First-principles data

At the TASK level, V_Ga near the a-SiO₂/a-InGaZnO₄ interface (2.6 Å into the amorphous InGaZnO4 from interface 1) (remark: one site in one model; the glass itself may hold the carrier; the defect moves or rebonds away from this site; includes a wider rearrangement of the stack; the same calculation in HSE06 missed its lab check) shows a transition level above valence band of amorphous InGaZnO4 (+2/-1) of 0.18 eV.
According to r²SCAN, the oxygen vacancy with 2 adjacent Hf replaced by 2 Al near the interface between amorphous HfO₂ and amorphous InGaZnO₄ (0.0 Å into the amorphous HfO2 from interface 1) (remark: one site in one model; a metastable level in HSE06; the glass itself may hold the carrier; the defect moves or rebonds away from this site; involves a charge at which the stack's own anions bond to each other; an unsure charge correction; the same calculation in HSE06 missed its lab check) has a transition level above valence band of amorphous InGaZnO4 (+2/+1) of 0.43 eV.